{"compound": "SrFe2SnO6", "space_group": "P4/mmm", "system": "at 8 GPa", "method": "DFT-LDA", "D(E) averaged from about 0.2 eV below to about 0.2 eV above E_F [states/eV per atom]": 0.468, "spin polarization near the Fermi level [%]": -18.18, "largest atomic spin magnetic moment [μ_B]": 1.955}
{"compound": "Fe3CoB4", "space_group": "Pm", "system": "-3% uniaxial strain along [010]", "method": "DFT (PBE)", "D(E) averaged from about 0.2 eV below to about 0.2 eV above E_F [states/eV per atom]": 0.664, "spin polarization near the Fermi level [%]": -69.38, "largest atomic spin magnetic moment [μ_B]": 1.343, "elastic strain energy [meV atom⁻¹]": 6.731, "tension-positive uniaxial stress [GPa]": -9.197}
{"compound": "TiPbS₃", "space_group": "Pm3̄m, cubic", "system": "at 1.5 GPa", "method": "PW91", "D(E) averaged from about 0.2 eV below to about 0.2 eV above E_F [states/eV per atom]": 0.303}
{"compound": "Al₄Cu₂NiPt", "space_group": "Pmmm, orthorhombic", "method": "r2SCAN meta-GGA", "D(E) averaged from about 0.2 eV below to about 0.2 eV above E_F [states/eV per atom]": 0.225}
{"compound": "SbO₂", "space_group": "Fm3̄m, cubic", "method": "LAK", "D(E) averaged from about 0.2 eV below to about 0.2 eV above E_F [states/eV per atom]": 0.479, "⟨v_F⟩ [10⁵ m/s]": 3.761, "relative energy vs. the C2/c polymorph [meV atom⁻¹]": 593.8}
{"compound": "AgTe₂Se", "space_group": "I4/mmm, tetragonal", "system": "-4.5% uniaxial strain along [001]", "method": "DFT (PBEsol)", "remark": "doubtful", "D(E) averaged from about 0.2 eV below to about 0.2 eV above E_F [states/eV per atom]": 0.477, "elastic strain energy [meV atom⁻¹]": 13.13}
{"compound": "IrPtNi2Si4", "space_group": "Pm", "system": "+1% uniaxial strain along [001]", "method": "DFT (PBEsol)", "D(E) averaged from about 0.2 eV below to about 0.2 eV above E_F [states/eV per atom]": 0.273, "elastic strain energy [meV atom⁻¹]": 0.801, "tension-positive uniaxial stress [GPa]": 1.878}
{"compound": "CuSe", "space_group": "P6₃mc, hexagonal", "method": "MS2", "D(E) averaged from about 0.2 eV below to about 0.2 eV above E_F [states/eV per atom]": 0.695, "⟨v_F⟩ [10⁵ m/s]": 4.784}
{"compound": "MnRuO₄", "space_group": "Cmmm, orthorhombic", "method": "rVV10", "remark": "doubtful", "D(E) averaged from about 0.2 eV below to about 0.2 eV above E_F [states/eV per atom]": 0.500, "spin polarization near the Fermi level [%]": 25.35, "largest atomic spin magnetic moment [μ_B]": 2.492}
{"compound": "Sn₂Cu₂AgPd₃", "space_group": "Pm, monoclinic", "system": "-0.8% biaxial strain in the (001) plane", "method": "WC", "D(E) averaged from about 0.2 eV below to about 0.2 eV above E_F [states/eV per atom]": 0.357, "elastic strain energy [meV atom⁻¹]": 0.995, "⟨σ_∥⟩ (tension positive) [GPa]": -1.246}
{"compound": "CrNbN₂", "space_group": "P3m1, trigonal", "system": "on the lattice of NbVN2", "method": "r2SCAN meta-GGA", "D(E) averaged from about 0.2 eV below to about 0.2 eV above E_F [states/eV per atom]": 0.410, "⟨v_F⟩ [10⁵ m/s]": 3.373, "spin polarization near the Fermi level [%]": 12.39, "largest atomic spin magnetic moment [μ_B]": 2.108}
{"compound": "Zn2FeSi", "space_group": "Fm-3m", "system": "on the lattice of Co2FeSi", "method": "DFT-LDA", "D(E) averaged from about 0.2 eV below to about 0.2 eV above E_F [states/eV per atom]": 0.665, "⟨v_F⟩ [10⁵ m/s]": 3.990, "largest atomic spin magnetic moment [μ_B]": 0.000}
{"compound": "InCuPd₂", "space_group": "P6̄m2, hexagonal", "system": "at 4 GPa", "method": "r2SCAN+rVV10", "D(E) averaged from about 0.2 eV below to about 0.2 eV above E_F [states/eV per atom]": 0.477}
{"compound": "1T-TiSe₂", "space_group": "P3̄m1, trigonal", "system": "-2.4% biaxial strain in the (0001) plane, other dimensions held", "method": "DFT-LDA", "D(E) averaged from about 0.2 eV below to about 0.2 eV above E_F [states/eV per atom]": 0.340, "⟨v_F⟩ [10⁵ m/s]": 4.757, "elastic strain energy [meV atom⁻¹]": 11.88, "⟨σ_∥⟩ (tension positive) [GPa]": -4.191}
{"compound": "MnP-type NiSi", "system": "at 6 GPa", "method": "RPBE", "D(E) averaged from about 0.2 eV below to about 0.2 eV above E_F [states/eV per atom]": 0.242}
{"compound": "CoMn", "space_group": "P6̄m2, hexagonal", "method": "r2SCAN meta-GGA", "D(E) averaged from about 0.2 eV below to about 0.2 eV above E_F [states/eV per atom]": 1.292, "⟨v_F⟩ [10⁵ m/s]": 3.197}
{"compound": "Al₃Co₂Sm", "space_group": "P6/mmm, hexagonal", "system": "+1.5% biaxial strain in the (0001) plane", "method": "r2SCAN meta-GGA", "remark": "doubtful", "D(E) averaged from about 0.2 eV below to about 0.2 eV above E_F [states/eV per atom]": 1.018}
{"compound": "TiSnSe4", "space_group": "P2/m", "system": "-3% biaxial strain in the (100) plane, other dimensions held", "method": "optB88-vdW", "D(E) averaged from about 0.2 eV below to about 0.2 eV above E_F [states/eV per atom]": 0.278}
{"compound": "ZnAu2PbSn2", "space_group": "R3m", "method": "DFT (PBEsol)", "D(E) averaged from about 0.2 eV below to about 0.2 eV above E_F [states/eV per atom]": 0.379}
{"compound": "Os₂ThB₂", "space_group": "Fddd, orthorhombic", "system": "+1% biaxial strain in the (010) plane", "method": "DFT (PBEsol)", "D(E) averaged from about 0.2 eV below to about 0.2 eV above E_F [states/eV per atom]": 0.306, "elastic strain energy [meV atom⁻¹]": 3.614, "⟨σ_∥⟩ (tension positive) [GPa]": 3.848}
{"compound": "Pt3Zn3AlSn", "space_group": "Amm2", "system": "at 12 GPa", "method": "DFT (PBE)", "D(E) averaged from about 0.2 eV below to about 0.2 eV above E_F [states/eV per atom]": 0.282}
{"compound": "TaSnS4", "space_group": "Cmmm", "method": "DFT (PBEsol)", "D(E) averaged from about 0.2 eV below to about 0.2 eV above E_F [states/eV per atom]": 0.281}
{"compound": "MoZr₂N₃", "space_group": "Immm, orthorhombic", "method": "DFT (PBEsol)", "D(E) averaged from about 0.2 eV below to about 0.2 eV above E_F [states/eV per atom]": 0.425}
{"compound": "Pd₂VTe₄Se₂", "space_group": "P3m1, trigonal", "method": "DFT (PBE)", "D(E) averaged from about 0.2 eV below to about 0.2 eV above E_F [states/eV per atom]": 0.597, "spin polarization near the Fermi level [%]": 48.75, "largest atomic spin magnetic moment [μ_B]": 1.733}